scalar-relativistic LDA run on argon–yttrium neutral-atom pair in isolation, lowest state found, referenced to the free atoms (remark: not checked against measurements) finished: potential energy of interaction with the atoms 1.2 Å apart = 62.60 eV, potential energy of interaction with the atoms 1.3 Å apart = 43.06 eV, potential energy of interaction with the atoms 1.4 Å apart = 29.81 eV, potential energy of interaction with the atoms 1.5 Å apart = 20.66 eV, potential energy of interaction with the atoms 1.6 Å apart = 14.25 eV, potential energy of interaction with the atoms 1.8 Å apart = 6.613 eV